With TASK, we obtain for interstitial H near the interface of SiO2 on Si(110) (4.4 Å into the amorphous SiO2 from interface 1, bonded to 1 O at charge +1, bonded to 1 Si at charge -1) (remark: one site in one model; its rebonding leaves an atom further out short of a bond; its depth differs with its charge; the same calculation in HSE06 missed its lab check) an effective U for charge state 0 of -1.55 eV. Calculations on adsorbed Cl* on the (100) facet of cubic TiN [Fm-3m] (unreconstructed, with the step along [010], on the vicinal (501) surface with terraces 10.5 Å wide, one Cl per 8.4 Å of step, with Cl at the step, bonded to 1 Ti of the step's edge and 1 Ti of the step's foot) with DFT (PBEsol) (remark: not checked against measurements) yield an energy relative to the most stable terrace site of -0.91 eV. With harmonic transition-state theory on RPBE//rev-vdW-DF2, we obtain for H elimination from adsorbed CH3OH to adsorbed CH2OH on Si-terminated ZrSi2(021) (lattice axes c < a < b) a decadic logarithm of the forward rate coefficient in s⁻¹ at 200 °C of -4.2, a decadic logarithm of the forward rate coefficient in s⁻¹ at 300 °C of -1.4, a decadic logarithm of the forward rate coefficient in s⁻¹ at 400 °C of 0.6, a log10 k_b (s⁻¹ per site, unit coverages) at 300 °C of -5.4 and a base-10 logarithm of the reactive sticking coefficient at 300 °C of -16.4. Calculations on H2O* + F* → HF* + OH* over Rh(111) at an F precoverage of 11.9 per nm² (1.01 nm² cell) with optB88-vdW//rev-vdW-DF2 (remark: not checked against measurements; an adsorbed state may be short-lived) yield a ΔE_rxn (species adsorbed separately) of -0.34 eV. With PBEsol ΔSCF on r2SCAN+rVV10 geometries, we obtain for a Ta atom (in C12H29N3Ta; bonded to 3 N, and to 2 O of the surface) of the adsorbed product of the step O-H* + Ta(NtBu)(NEt2)3 → O-Ta(NtBu)(NEt2)2* + HNEt2 on amorphous InGaZnO4 bearing 6.9 OH groups per square nanometer (coverage 0.86 per nm²) (remark: not checked against measurements; one small patch, and a learned potential made the glass; the surface is metastable, as it has a lower form; the product may have lower forms; less sure for a transition metal in a compound) a core-level Ta 4f7/2 binding-energy shift (relative to Ta bonded to 4 N in gaseous Ta(NtBu)(NEt2)3) of 0.05 eV. Calculations on the band of the Al-Cl stretch of Cl bonded to Al and Mo (2 modes per cell) at the reacting site after the step MoCl5 → MoCl4* + Cl* on bare Al(111) surface (1.1 nm² cell) with DFT (PBEsol) (remark: such values missed their lab check in r2SCAN+rVV10; the product may have lower forms) yield a mean harmonic wavenumber weighted by IR intensity of 321 cm-1. With LAK with a full core hole on r2SCAN geometries, we obtain for an O atom (neighbours Zn at 1.93 Å (which has 3 O), In at 2.19 Å (6 O), In at 2.20 Å (6 O), In at 2.32 Å (5 O); 2.56 Å from the defect) at an O vacancy (charge +2; the missing O was bonded to 2 In and 2 Zn; nearest metals Zn at 2.4 Å, In at 2.5 Å, Zn at 2.7 Å, In at 2.8 Å and Zn at 2.9 Å) in amorphous InZnO_x (In/Zn = 1/1) (1 eV broadening, energy scale calibrated to ZnO's measured peak) (remark: not checked against measurements; a learned potential made the glass) an O K-edge absorption cross section at the 1st of 5 peaks of 0.95 Mb, an O K-edge XAS intensity at the top of peak 2 of 5 (as a cross section) of 0.70 Mb, an O K-edge XANES peak cross-section (peak 3 of 5) of 0.61 Mb, a photoabsorption cross-section σ at O K-edge peak 4 of 5 of 0.64 Mb and a photoabsorption cross-section σ at O K-edge peak 5 of 5 of 0.42 Mb. Calculations on the reaction Ni(tmeda)Cl2* → Ni(CH3N(CH2)CH2CH2N(CH3)CH3)Cl2* + H* on Al/Ni-terminated NiAl(110) precovered with 21.9 Ni per nm² (1.64 nm² cell, tmeda: tetramethylethylenediamine) with harmonic transition-state theory on optB88-vdW//rev-vdW-DF2 (remark: the same calculation in rev-vdW-DF2 missed its lab check on clean surfaces' barriers; the program warned about an electronic state; may be too fast, as any rise to the separated fragments isn't counted) yield a base-10 logarithm of the reactive sticking coefficient at 300 °C of 0.0.